rubidium ruthenium iodide (Rb2RuI6) in Fm-3m, No. 225; WC; magnetic moment per atom: 0.22 μB per atom
MgLaCu2 intermetallic, (10-10) surface slab, about 8 Å thick, with Co for the outermost Cu; LDA; magnetic moment per atom: 0.12 μB per atom
FeCoNi8 intermetallic in P4/m, No. 83; HSE06; magnetic moment per atom: 1.19 μB per atom
DyPd2Sn in Fm-3m; PBEsol+SOC; magnetic moment per atom: 1.18 μB per atom
VCoPtPd intermetallic in I-4m2, No. 119; vdW-DF-cx (remark: doubtful); magnetic moment per atom: 0.12 μB per atom
CoIn intermetallic in P6/mmm, No. 191; r2SCAN+rVV10; magnetic moment per atom: 0.81 μB per atom
Co2Ni2Cu intermetallic, (10-10) surface slab, about 8 Å thick (on the ordered crystal's own axes), with Pd for the outermost Ni; PBEsol; magnetic moment per atom: 0.89 μB per atom
VCo5 in Cmmm; LDA; magnetic moment per atom: 0.47 μB per atom